GeZr$_{2}$O$_{6}$ (space group No. 21) / PBE+U (remark: without LO-TO splitting) / highest phonon wavenumber at q = 0 (without LO–TO splitting): 946 cm-1
barium strontium oxide BaSr$_{2}$O$_{3}$ (space group No. 164) / DFT (r2SCAN) (remark: without LO-TO splitting) / highest phonon wavenumber at q = 0 (without LO–TO splitting): 432 cm-1